A neutral Cu vacancy in Rb6Cu3MnTa2Se4S8 [Fddd] (Cu-rich) was studied in r²SCAN, where its defect formation enthalpy ΔH$_{f}$ equals 1.63 eV.